Simulation summary

PdNi5Sn2 (Pmm2) by PBEsol → density of states within about 0.2 eV of the Fermi energy 0.661 states/eV per atom
MnFeNi6 (P4/mmm), +1.5% biaxial strain in the (100) plane by LDA → density of states within about 0.2 eV of the Fermi energy 0.864 states/eV per atom, spin polarization near the Fermi level -31.70 %, maximum site-projected spin moment 3.188 μ_B
Hf2N (P42/mnm), +2% uniaxial strain along [001] by r2SCAN → density of states within about 0.2 eV of the Fermi energy 0.414 states/eV per atom
ZrSeTe, ultrathin sheet by PBE → density of states within about 0.2 eV of the Fermi energy 0.214 states/eV per atom, average in-plane Young's modulus Y2D 45.43 N/m
Fe6Ga2C (P4/mmm), -1.2% biaxial strain parallel to (100) by PBEsol → density of states within about 0.2 eV of the Fermi energy 0.757 states/eV per atom, spin polarization near the Fermi level -59.82 %, maximum site-projected spin moment 2.197 μ_B, average in-plane stress (tensile positive) -5.070 GPa
SbBP2 (P-3m1) by optB88-vdW → density of states within about 0.2 eV of the Fermi energy 0.273 states/eV per atom
Ca2FeCoO6 (Fm-3m), in the unit cell of Sr2FeCoO6 by r2SCAN → density of states within about 0.2 eV of the Fermi energy 0.415 states/eV per atom, spin polarization near the Fermi level -65.57 %, maximum site-projected spin moment 3.049 μ_B
B2 PdAl (Pm-3m) by rSCAN → density of states within about 0.2 eV of the Fermi energy 0.300 states/eV per atom, Fermi-surface average of vF 10.99 10⁵ m/s
rock-salt zirconium nitride by r2SCAN → density of states within about 0.2 eV of the Fermi energy 0.328 states/eV per atom, Fermi-surface average of vF 10.36 10⁵ m/s
TaSbSe5 (I4mm) by PBE → density of states within about 0.2 eV of the Fermi energy 0.435 states/eV per atom
Al2NP (P-3m1) by PBEsol → density of states within about 0.2 eV of the Fermi energy 0.296 states/eV per atom, Fermi-surface average of vF 10.04 10⁵ m/s
ZrHf3Si4 (Pm), at 2 GPa by r2SCAN → density of states within about 0.2 eV of the Fermi energy 0.207 states/eV per atom
Al2AsN (P4/mmm), -1.5% uniaxial strain along [100] by PBE+D3(BJ) → density of states within about 0.2 eV of the Fermi energy 0.167 states/eV per atom, Fermi-surface average of vF 3.984 10⁵ m/s, elastic strain energy 1.666 meV atom⁻¹, σ (uniaxial, tension positive) -2.706 GPa
PtCu2Al (C2/m), -2% uniaxial strain parallel to [100] by PBE → density of states within about 0.2 eV of the Fermi energy 0.308 states/eV per atom, Fermi-surface average of vF 8.249 10⁵ m/s, elastic strain energy 2.023 meV atom⁻¹, σ (uniaxial, tension positive) -2.551 GPa
LaCoO3 (lanthanum cobaltite) (Imma), -1.5% biaxial strain parallel to (010) by r2SCAN → density of states within about 0.2 eV of the Fermi energy 0.226 states/eV per atom, spin polarization near the Fermi level -22.47 %, maximum site-projected spin moment 1.435 μ_B
CuInSn2O6 (Pmm2), +2.4% strain along the [001] axis, no transverse cell relaxation by PBEsol → density of states within about 0.2 eV of the Fermi energy 0.234 states/eV per atom, spin polarization near the Fermi level -75.74 %, maximum site-projected spin moment 0.195 μ_B, elastic strain energy 2.510 meV atom⁻¹, σ (uniaxial, tension positive) 2.397 GPa
Pt2NiCuAl5 (P3m1), at 4.5 GPa by PBEsol → density of states within about 0.2 eV of the Fermi energy 0.478 states/eV per atom
LiW3S6 (P-3m1) by RPBE → density of states within about 0.2 eV of the Fermi energy 0.483 states/eV per atom
B2 ScAl (Pm-3m), -1.2% biaxial strain in the (001) plane by revPBE → density of states within about 0.2 eV of the Fermi energy 0.400 states/eV per atom, Fermi-surface average of vF 4.500 10⁵ m/s
rock-salt NbC (Fm-3m) by LDA → density of states within about 0.2 eV of the Fermi energy 0.362 states/eV per atom, Fermi-surface average of vF 8.135 10⁵ m/s
Ba2CaOsO6 (Fm-3m), at 3 GPa by PBEsol → density of states within about 0.2 eV of the Fermi energy 0.522 states/eV per atom, spin polarization near the Fermi level 57.48 %
Ti2CN (R-3m) by PBE → density of states within about 0.2 eV of the Fermi energy 0.339 states/eV per atom, Fermi-surface average of vF 5.863 10⁵ m/s
BaFeCoAs2 (I-4m2), +2% equibiaxial strain in (001), other strain components zero by PBE → density of states within about 0.2 eV of the Fermi energy 0.621 states/eV per atom, elastic strain energy 9.220 meV atom⁻¹, average in-plane stress (tensile positive) 3.602 GPa
CoCuSi4 (R-3m), at 8 GPa by PBEsol → density of states within about 0.2 eV of the Fermi energy 0.261 states/eV per atom